| crystal | space group | system | theory | remark | result |
|---|---|---|---|---|---|
| zirconium silicon selenide (ZrSiSe) | No. 129 | dilute N incorporated on the Se sublattice | r2SCAN meta-GGA | - | dissolution enthalpy under solute-saturated conditions 2.33 eV; solute misfit volume -11.9 Å³ per solute atom |
| hexagonal yttrium disilicide | - | isolated Ni impurity | r2SCAN meta-GGA | it replaces Si | dissolution enthalpy under solute-saturated conditions -0.72 eV; solute misfit volume -7.8 Å³ per solute atom |
| rutile ruthenia | - | isolated Sb impurity | r2SCAN meta-GGA | it replaces Ru | dissolution enthalpy under solute-saturated conditions -0.18 eV; solute misfit volume 4.8 Å³ per solute atom |
| Zr4CuP | P4/mcc | dilute B solute on P's site | r2SCAN meta-GGA | - | dissolution enthalpy under solute-saturated conditions 0.17 eV; solute misfit volume -4.4 Å³ per solute atom |
| Ba4Rh3NbO12 | No. 166 | isolated Ca impurity | r2SCAN meta-GGA | it replaces Nb | dissolution enthalpy under solute-saturated conditions 0.49 eV; solute misfit volume 12.3 Å³ per solute atom |
| niobium monophosphide (NbP) | No. 109 | isolated Fe impurity | r2SCAN meta-GGA | it replaces Nb | dissolution enthalpy under solute-saturated conditions 1.63 eV; solute misfit volume -3.2 Å³ per solute atom; μ_solute 2.9 μ_B |
| ZrNiBi | F-43m | dilute Al solute | r2SCAN meta-GGA | it replaces Bi | dissolution enthalpy under solute-saturated conditions -0.93 eV; solute misfit volume -8.9 Å³ per solute atom |
| 2H-tantalum disulphide | No. 194 | isolated Sb impurity | r2SCAN+rVV10 | it replaces Ta | dissolution enthalpy under solute-saturated conditions 1.49 eV; solute misfit volume 6.0 Å³ per solute atom |
| Zr2Fe3Si | P63/mmc | dilute Se solute | r2SCAN meta-GGA | it replaces Si | dissolution enthalpy under solute-saturated conditions 1.68 eV; solute misfit volume 4.5 Å³ per solute atom |
| Ca2RhCu3 | No. 166 | isolated Mn impurity | r2SCAN meta-GGA | it replaces Cu | dissolution enthalpy under solute-saturated conditions 0.30 eV; solute misfit volume 6.0 Å³ per solute atom; μ_solute 3.8 μ_B |
| chromium monogermanide (CrGe) | No. 198 | isolated As impurity | r2SCAN meta-GGA | it replaces Ge | dissolution enthalpy under solute-saturated conditions 0.61 eV; solute misfit volume 1.2 Å³ per solute atom |
| FeB-type titanium monosilicide | - | isolated Ge impurity | r2SCAN meta-GGA | it replaces Si | dissolution enthalpy under solute-saturated conditions 0.13 eV; solute misfit volume 2.3 Å³ per solute atom |